DFT results

- ZrAl₂PbO₆ [I4̄2m]: PBE0 calculated minimum direct energy gap 4.695 eV